gaseous Al(SiH3)Cl2, name: dichloro(silyl)aluminium
functional: ωB97M-V//ωB97X-D3(BJ)
rms radius of the orbital vacated by ionization without geometry relaxation: 2.1 Å

SiClI2* -> SiClI* + I* on PtSi(011) with Si termination, in the b < a < c setting
functional: harmonic transition-state theory on r2SCAN+rVV10//rev-vdW-DF2
remark: the same calculation in rev-vdW-DF2 missed its lab check on barriers; further bonds break past the saddle
base-10 logarithm of the per-site reverse rate constant in s⁻¹ at 300 °C and unit coverages: 10.8

Si–Ge bond cleavage in SiF3-GeH3 (a cluster model of SiGe) by F⁻ in aqueous solution, 3 extra explicit H2O, [etchant] = 1 M, associative pathway
functional: LC-ωPBE-D3(BJ)/SMD//B3LYP-D4
remark: this method missed its lab check; the change with temperature is unreliable; ωB97M-V's barriers for Ge and SiGe are far above those from measured etch rates
log10 of the reaction rate per bond in 1/s from the Eyring equation at 80 °C with 1 M etchant: 1.5

interface-adjacent O vacancy in the Al2O3/4H-SiC(0001) heterostructure, 5.4 Å inside the a-Al2O3 layer, measured from interface 1 with the Si-face (0001) of 4H-SiC, site bonded to 3 Al atoms
functional: TASK
remark: one site in one model; includes a wider rearrangement of the stack; a lower structure may be missing; the same calculation in HSE06 missed its lab check
effective Hubbard correlation energy U of the defect at charge +1: -1.11 eV

zinc-blende Si0.5Ge0.5, Si vacancy (V_{Si}), ordered-alloy cell, N↑ − N↓ equivalent to 2 μB with defect charge -2 and 1 μB with defect charge -3
functional: hybrid DFT (HSE06)
remark: the spin is unsure; such energies were too low in their lab check
vertical photoionisation energy for electron release from charge state -3: 0.15 eV
E_em^vert (h⁺ capture, initial q = -3): 0.94 eV

an extra Zr atom in amorphous Ru50Ta50, relaxed from the largest voids, mean over sites
functional: RPBE on r2SCAN geometries
remark: the same calculation in r2SCAN missed its lab check; a learned potential made the glass; some hops end in hardly any well; single hops understate the barrier to diffusion
migration barrier of the lowest-energy single hop, relative to its starting site: 1.60 eV

CH3CHC(O)CHCHC* + O* → CH2CHC(O)CHCHC* + OH* on Rh(211)
functional: optB88-vdW//rev-vdW-DF2
remark: not checked against measurements
ΔE_rxn (species adsorbed separately): -0.52 eV

decomposition of adsorbed Mo(N(CH3)2)(NH2) to adsorbed Mo(NH2) and N(CH3)2 on the (001) surface of β-Mo2N terminated by molybdenum and nitrogen
functional: r2SCAN+rVV10//rev-vdW-DF2
remark: this method puts whole depositions too far uphill
ΔE_rxn (species adsorbed separately): 0.95 eV